At the hybrid DFT (HSE06) level, Al on Si's site next to O on C's site in 4H-SiC [P63mc] (4H polytype, charge 0, spin 1/2, on the hexagonal site of C and the quasi-cubic site of Si, about C1 symmetry, nucleus: Al with 1 O at 1.94 Å and 3 C at 1.95 to 1.97 Å, part of the defect, 3.31 Å from the atom with the most spin) (remark: the isotropic part lacks core polarization) shows an a_iso(²⁷Al) of 1.15 MHz and a ²⁷Al anisotropic hyperfine constant b (A∥ = a + 2b) of 1.73 MHz.

At the TASK on r2SCAN geometries level, MgZnO2 (Pmc21) with Si on 12.5% of the Mg sites (2.6×10²¹ cm⁻³) (ordered alloy, periodic array of neutral dopants, at the undoped r2SCAN lattice, no spin-orbit coupling) (remark: not checked against measurements) shows a shift of the valence band maximum on doping, referenced to the host atomic cores of -0.187 eV, a VBM spectral weight of 79 %, a Si character of the VBM of 0.2 %, an energy shift of the bottom of the conduction band on doping, with the cores of the host atoms lined up of -0.584 eV, a remaining spectral weight at the bottom of the conduction band of 94 % and a Si-projected weight of the conduction-band edge of 2.2 %.

At the ωB97M-V/SMD//B3LYP-D4 level, the aqueous cleavage of the Si-N bond of Si(NH2)2(OH)-NH2 (a cluster model of silicon nitride) by the HO2⁻ anion with its O-O bond intact (plus 3 explicit H2O, etchant conc. 1 M, proceeding associatively) (remark: this method missed its lab check; ωB97M-V's Si-N barriers are far below those from measured etch rates) shows a largest free energy barrier at 25 °C measured from the reactants or any preceding minimum of 38.2 kJ/mol, a log10 of the per-bond transition state theory rate in s⁻¹ at 25 °C in 1 M etchant of 6.1 and a per-bond log_10(k_TST/L mol⁻¹ s⁻¹) at 25 °C in the dilute limit of 6.1.

According to r2SCAN+rVV10, a vacuum-separated ZrO2 (001) slab containing 6 cation layers and constructed from the monoclinic structure (space group P21/c) (2×1 in-plane supercell, bare slab, 1 Ca replacing Zr plus 1 O vacancy in a 54 Å² cell, dopants in the topmost cation layer) (remark: not checked against measurements) has an energy of solution per Ca ion, rock-salt CaO taken up, monoclinic ZrO2 given off of -0.648 eV per Ca and a doping-induced change in the vacuum level difference (dopant-side surface minus opposite surface) of -1.45 eV.

At the r2SCAN+rVV10 level, O/Si0.5Ge0.5(100)-p(2×2) (buckled dimers) at 6.5 O nm⁻², from the clean surface (1.23 nm² slab cell) (remark: a rebuilt layer, which a real surface needn't reach; one random arrangement of the alloy; this method missed its lab check on level shifts) shows a HOMO level of the slab's upper half relative to vacuum of -4.62 eV and a LUMO energy of the top half of the slab with respect to the vacuum level of -3.94 eV.

At the PBEsol on HSE06 geometries level, Cd on the Ga site in monoclinic gallium oxide (charge 0, spin 1/2, on the Ga site with 6 O at a mean 2.00 Å, about C1 symmetry, nucleus: O with 2 Ga at 1.88 to 2.02 Å and 1 Cd at 2.17 Å, with the most spin) shows an a_iso(¹⁷O) of -18.5 MHz, an anisotropic ¹⁷O hyperfine coupling constant b (A∥ = a + 2b) of -50.2 MHz, a C_Q(¹⁷O) of -5.19 MHz and a Voronoi spin population of the atom of 0.326 electrons.

According to hybrid DFT (HSE06), a missing W atom in 2H-tungsten disulfide [#194] (overall spin moment 1 μB when the defect charge is -1, 2 μB when it is -2) (remark: the spin is unsure; an unsure charge correction; such values missed their lab check) has a Franck–Condon energy E_FC in final charge state -1, from the ground-state geometry of initial charge state -2 of 0.06 eV, a S (q = -1, from the q = -2 geometry) of 3.2, an effective vibrational energy ħΩ of the charge -1 state along the -1/-2 configuration coordinate of 20 meV, a Franck–Condon energy E_FC in final charge state -2, from the ground-state geometry of initial charge state -1 of 0.06 eV, a S (q = -2, from the q = -1 geometry) of 3.1 and an effective vibrational energy ħΩ of the charge -2 state along the -1/-2 configuration coordinate of 18 meV.

According to DFT (r2SCAN), Zr migration by the vacancy mechanism in Mo3Si [Pm-3n] (on Mo's site, paired with a vacancy of Mo, rich limits set by the pure elements or spontaneous vacancies, ignoring other compounds) (remark: this method missed its lab check; diffusion in real samples may be far faster) has a Q with thermal equilibrium vacancies (Mo-rich limit) of 5.31 eV and a Q with thermal equilibrium vacancies (Si-rich limit) of 4.87 eV.

According to harmonic transition-state theory on optB88-vdW//rev-vdW-DF2, Cl transfer to the surface (SiHCl3* → SiHCl2* + Cl*) on the Si-terminated CoSi2(111) slab with a preadsorbed Co layer of 5.4 atoms nm⁻² (slab cell with a surface area of 1.12 nm²) (remark: the same calculation in rev-vdW-DF2 missed its lab check on clean surfaces' barriers; it may split as it lands; the program warned about an electronic state; DFT didn't follow the whole path) has a decadic logarithm of the forward rate coefficient in s⁻¹ at 200 °C of 9.6, a decadic logarithm of the forward rate coefficient in s⁻¹ at 300 °C of 10.1 and a decadic logarithm of the forward rate coefficient in s⁻¹ at 400 °C of 10.5.

According to ωB97M-V/SMD//B3LYP-D4, the aqueous cleavage of the Si-O bond of Si(CH2Cl)(CH3)2-OSiH3 (a cluster model of a silylated oxide or low-k film) by HF with H3O⁺ (3 further explicit waters, etchant at 1 mol/L, its parts already together, direct path with no adduct) (remark: this method missed its lab check) has a largest free energy barrier at 25 °C measured from the reactants or any preceding minimum of 81.6 kJ/mol and a log10 k (Eyring, per bond, k in s⁻¹, 25 °C, 1 M preassociated etchant) of -1.5.

According to hybrid DFT (HSE06), a missing O atom complexed with Mg on the In site in bixbyite indium oxide [#206] (In site surrounded by 6 O atoms averaging 2.19 Å away, m_tot(q = +2) = 1 μB, m_tot(q = +1) = 0 μB, q = +1 not in its ground-state configuration) (remark: from an extrapolated curve; such values missed their lab check) has a Franck–Condon energy E_FC in final charge state +2, from the ground-state geometry of initial charge state +1 of 0.80 eV and a S (q = +2, from the q = +1 geometry) of 24.

At the r2SCAN+rVV10 level, two adjacent substitutional Cl atoms on S sites within the same S layer of suspended single-layer 2H-MoS2 (remark: not checked against measurements) shows a pairing energy (neutral defects, positive means attraction) of 0.34 eV.

According to harmonic transition-state theory on rev-vdW-DF2, Hf(NH)Br3* → HfBr3* + NH* on Hf/N-terminated HfN(100) (remark: this method missed its lab check on barriers; only an estimate, as no saddle converged) has a decadic logarithm of the forward rate coefficient in s⁻¹ at 200 °C of -13.2, a decadic logarithm of the forward rate coefficient in s⁻¹ at 300 °C of -8.7, a decadic logarithm of the forward rate coefficient in s⁻¹ at 400 °C of -5.6 and a common logarithm of the rate constant of the back reaction in s⁻¹ per site, at 300 °C and unit coverages of 10.6.

At the DFT (r2SCAN) level, an additional S atom in a-TiN (average over simulation cells, zero-point energy not included) (remark: not checked against measurements; an unconverged hop may be higher; one hop may have a higher saddle; for H in metallic glasses such barriers are mostly above the measured ones; a learned potential made the glass) shows a permeation activation energy (per atom, referenced to gas-phase triplet S2) of 1.82 eV.

According to r2SCAN+rVV10, the ligand transfer F* + B(CH3)3 → CH3* + BF(CH3)2, which hands CH3 to the added Al atom (originally bonded to 5 F) on AlF3/α-AlF3(01-12) with one AlF3 unit added (1.92 nm² slab cell) (remark: this method missed its lab check on barriers; a higher saddle may lie on the way; the saddle covers only a later part of the step; the saddle covers only part of the step) has a reverse barrier from the adsorbed products of 0.72 eV.

At the DFT (r2SCAN) level, Sb on the Si site in sinoite (disilicon dinitride oxide) (overall spin moment 1 μB when the defect charge is 0, 0 μB when it is -1) (remark: such energies were too low in their lab check) shows a vertical emission energy for radiative capture of an electron by the defect in charge state 0 of 1.69 eV, a vertical photoionisation energy for electron release from charge state -1 of 4.17 eV, a vertical transition energy for radiative hole capture, initial charge state -1 of 1.46 eV and a vertical optical transition energy for hole ionization at q = 0 of 3.93 eV.